| formula | symmetry | case | theory | remark | result |
|---|---|---|---|---|---|
| wurtzite aluminum nitride | - | O(i) defect, charge -1, spin 1/2, about Cs symmetry, nucleus: Al with 1 O at 1.73 Å and 3 N at 1.88 Å, 3.14 Å from the atom with the most spin | r2SCAN on HSE06 geometries | this charge is never the stable one; the isotropic part lacks core polarization | ²⁷Al Fermi contact coupling A_iso -8.85 MHz; ²⁷Al anisotropic hyperfine constant b (A∥ = a + 2b) 1.01 MHz |
| CuAl2 (copper dialuminide) | I4/mcm | Mg in solid solution, chemical potentials bounded by the elemental phases or spontaneous vacancy formation, competing compounds not considered | r²SCAN | this method missed its lab check; this route is in doubt | Q (V_Al mechanism, equilibrium, Cu-rich, from the most stable site) 1.61 eV; equilibrium activation energy for diffusion by the Al vacancy mechanism, relative to its most stable site (Al-rich limit) 1.85 eV |
| formation of cyclo[CH2CHCHCH2CHCHCHCH]* and H* from cyclo[CH2CH2CHCHCH2CHCHCH]* on the Cu(111) facet | - | - | r2SCAN+rVV10//rev-vdW-DF2 | the same calculation in rev-vdW-DF2 missed its lab check | Ea from the adsorbed reactant 0.74 eV |
| gaseous PH(NMe2) | - | name: (dimethylamido)hydridophosphorus | ωB97M-V//ωB97X-D3(BJ) | - | cation relaxation energy (E_relaxed − E_neutral geometry) -0.22 eV; energy of the relaxed anion relative to the anion at the neutral geometry -0.57 eV |
| Zr2Si (dizirconium silicide) | I4/mcm | N(i) defect | r²SCAN | - | relaxation volume V_rel calculated with a supercell of 192 lattice sites 9.6 Å^3; d_min(defect–Zr) 2.07 Å |
| hydroxylated monoclinic HfO2(-111), with 2.3 terminal OH and 2.3 bridging OH per nm² | - | band of the O-H stretch of hydrogen-bonded OH bonded to two Hf (one mode per cell) at the reacting site after the step O-H* + SiMe3Cl → O-SiMe3* + HCl, 1.3 nm² cell | r2SCAN+rVV10 | such values missed their lab check in r2SCAN+rVV10; the product may have lower forms | wave number (harmonic) 3456 cm-1; harmonic vibrational frequency upon H-to-D isotopic substitution 2517 cm-1 |
| In-Ga-Zn oxide (amorphous, 1:1:2 metal atomic ratio) | - | Ga atom (bonded to 4 O; 3.71 Å from the defect) at an O vacancy holding one H (charge -1; as H on metal; the missing O was bonded to 1 In, 1 Ga and 2 Zn; nearest metals Zn at 2.1 Å, In at 2.3 Å, Zn at 2.3 Å, Ga at 2.5 Å and Ga at 3.4 Å) | LAK on r2SCAN geometries | such values missed their lab check; a learned potential made the glass; metals trap two of the electrons, and in HSE06 such forms are almost never as stable as charge +1; includes a lasting rearrangement of the glass | gallium-71 quadrupolar coupling C_Q 8.2 MHz |
| 4H-silicon carbide | - | Co(C) defect, polytype 4H, site C(k), defect charge -1, Co off-site after relaxation, similar to interstitial + adjacent vacancy, free-carrier scattering excluded, 1E20 defects/cm3 | PBEsol (partly with r2SCAN force constants) + T-matrix and Boltzmann transport | the same calculation in r2SCAN missed its lab check on dopants that give free carriers; the defect's scattering is probably a little low; from a small supercell, whose images affect the defect strongly | average phonon-defect relaxation rate 1/τ at 2 THz, force-constant change only 1.1 ns⁻¹; average phonon-defect relaxation rate 1/τ at 3 THz, force-constant change only 8.0 ns⁻¹; average phonon-defect relaxation rate 1/τ at 4 THz, force-constant change only 52 ns⁻¹; average phonon-defect relaxation rate 1/τ at 6 THz, force-constant change only 110 ns⁻¹; average phonon-defect relaxation rate 1/τ at 8 THz, force-constant change only 160 ns⁻¹; average phonon-defect relaxation rate 1/τ at 12 THz, force-constant change only 160 ns⁻¹ |
| single Bi atom adsorbed on Mo(110) | - | - | r2SCAN+rVV10 | this method missed its lab check on metal adatoms | E_ads (vs. isolated atom, negative = bound) -4.393 eV |
| reaction Co(Cp)* + H* → Co* + CpH* on Si-terminated CoSi2(111) | - | - | r2SCAN+rVV10//rev-vdW-DF2 | this method puts whole depositions too far uphill | energy of reaction with all species adsorbed separately 0.89 eV |
| (2×1)-reconstructed Si(100) surface with each dimer atom capped by a single Cl | - | etch step (*Si)2(*SiCl)SiCl + NH3(g) → (*Si)2(*SiCl)Si(NH2) + HCl(g) (NH3 replacing Cl), A_cell = 1.18 nm² | r2SCAN+rVV10 | the saddle covers only a later part of the step | Si-N distance at the transition state (a bond that the reaction forms) 1.77 Å; Cl-H distance at the transition state (a bond that the reaction forms) 1.38 Å; nitrogen–hydrogen separation in the transition state for the bond that breaks 1.56 Å; silicon–chlorine separation in the transition state for the bond that breaks 4.00 Å |
| methylated amorphous SiO2 (a model of SiOCH), with 2.8 Si-CH3 and 1.4 OH per nm² | - | reaction O-H* + SiH2I2 → O-SiHI2* + H2, 1.45 nm² cell | optB88-vdW//r2SCAN+rVV10 | not checked against measurements; one patch of a glass that a learned potential made; the slab may have a lower form | ΔE_rxn (separated reactants → adsorbed products) -1.49 eV; energy of the separated products relative to the separated reactants -1.43 eV; desorption energy of the gaseous by-product 0.06 eV |
| gaseous IrCl(OH)⁺ | - | cation of: chloro(hydroxo)iridium | ωB97M-V//ωB97X-D3(BJ) | a ground state's spin is unsure; spin-contaminated | lowest-energy spin multiplicity 1 |
| gas-phase reaction Sc(Me-amd)3 → Sc(CH3NC(CH2)NCH3)(Me-amd) + HMe-amd | - | HMe-amd: N,N'-dimethylacetamidine, Me-amd: N,N'-dimethylacetamidinate | optB88-vdW//PBE0-D3(BJ) | not checked against measurements | ΔrH(298 K) 261.5 kJ mol⁻¹ |
| gas-phase dissociative electron attachment e⁻ + InMe(Me-amd) → InMe⁻ + Me-amd | - | Me-amd: N,N'-dimethylacetamidinato | PBE0-D3(BJ)//ωB97X-D3(BJ) | not checked against measurements | thermochemical threshold at 0 K 1.69 eV |
| a single Ru adatom on W(100) | - | - | transition-state theory on PBEsol with r2SCAN+rVV10's prefactor | the same calculation in r2SCAN+rVV10 missed its lab check on barriers; the prefactor is assumed, and may be tenfold off | surface exchange rate per path for the adatom at 25 °C 1.5e-16 s⁻¹; surface exchange rate per path for the adatom at 100 °C 7.2e-11 s⁻¹; surface exchange rate per path for the adatom at 250 °C 0.00021 s⁻¹; surface exchange rate per path for the adatom at 400 °C 0.79 s⁻¹ |